We ran SG4 on a (100)-oriented surface of Sr₂Pd₂Ga (Fdd2) (d_slab = 7.6 Å) and found that its work function φ is 2.83 eV. When a two-dimensional crystal of MnGeS₄ (C2/m) (2-layer slab) is calculated with r2SCAN+rVV10, the work function φ is 6.48 eV. We ran r2SCAN+SOC on a (100)-oriented surface of Hf₃NbCN₂ (I4mm) (d_slab = 9.0 Å) and found that its work function φ is 2.98 eV. We ran r2SCAN meta-GGA on a (100)-oriented surface of ZrTa₂Si₂ (P4/mbm) (d_slab = 10.3 Å) and found that its work function φ is 4.34 eV. When the (110) surface of Sc2ZrPd3 (P4/mmm) (9.1 Å film) is calculated with DFT (PBEsol), the work function φ is 3.71 eV. When the (100) surface of ZrIn2Al (I4/mmm) (8.2 Å film) is calculated with HISS, the work function φ is 4.23 eV. When the (11-20) surface of LuBiO2 (R-3m) (6.8 Å film) is calculated with vdW-DF-cx (remark: doubtful), the work function φ is 2.79 eV. When a (100)-oriented surface of LaNi₂SbN (Cmcm) (d_slab = 7.5 Å) is calculated with DFT (PBEsol), the work function φ is 3.99 eV. When a (001)-oriented surface of PdNi (C2/m) (d_slab = 4.3 Å) is calculated with r2SCAN meta-GGA, the work function φ is 5.01 eV. We ran DFT (PBEsol) on a (110)-oriented surface of Ti₄Nb₃ (I4/mmm) (d_slab = 4.6 Å) and found that its work function φ is 4.44 eV. When a V_Ta⁰ center in a sheet of TaNbAgS₄ (cell size N_atoms = 28) is calculated with DFT (PBEsol) (remark: doubtful), the work function φ is 5.83 eV. We ran BLYP on a (110)-oriented surface of Nb₅Se₄ (I4/m) (d_slab = 13.9 Å) and found that its work function φ is 3.38 eV. When a (001)-cut slab of HfTi₂VO₈ (approximately 10 Å thick, indexed in the ordered unit cell, with S on the outermost O sites) is calculated with HSE06 hybrid DFT (remark: doubtful: the k-mesh, or the interpolation on it, may be too coarse), the work function φ is 6.22 eV. We ran r2SCAN+SOC on a (101)-oriented surface of Ir₂AuSi₂ (I4/mmm) (d_slab = 3.5 Å) and found that its work function φ is 4.49 eV. We ran vdW-DF3-opt2 on the (010) surface of La2NiAu2 (C2/m) (8.0 Å film) and found that its work function φ is 3.57 eV. We ran DFT (PBEsol) on a (010)-oriented surface of La₅Ag₄ (C2/m) (d_slab = 6.0 Å) and found that its work function φ is 3.11 eV. When a (101)-oriented surface of Ag₄Al (I4/m) (d_slab = 10.2 Å) is calculated with r2SCAN+D4, the work function φ is 4.16 eV. We ran r2SCAN+SOC on a (112̄0)-oriented surface of MgHf₂C (R3̄m) (d_slab = 9.8 Å) and found that its work function φ is 3.37 eV. When a (0001)-cut slab of Pt₂AuSn₄ (approximately 9 Å thick, indexed in the ordered unit cell, with Si on the outermost Sn sites) is calculated with DFT (PBEsol), the work function φ is 4.83 eV. We ran vdW-DF on a (100)-oriented surface of ScNi₂P₂ (I4/mmm) (d_slab = 3.7 Å) and found that its work function φ is 3.96 eV. We ran DFT (PBEsol) on the (100) surface of W7Mo5 (C2/m) (20.0 Å film) and found that its work function φ is 4.72 eV. When a (100)-oriented surface of Hf₂CuIn (I4/mmm) (d_slab = 11.0 Å) is calculated with HSE06 hybrid DFT, the work function φ is 4.04 eV. When a (101̄0)-cut slab of RhPdAs (approximately 11 Å thick, indexed in the ordered unit cell, with Ni on the outermost Pd sites) is calculated with HISS, the work function φ is 4.87 eV. When a (001)-oriented surface of YPt₄Ge (Pmma) (d_slab = 13.7 Å) is calculated with r2SCAN meta-GGA, the work function φ is 3.82 eV.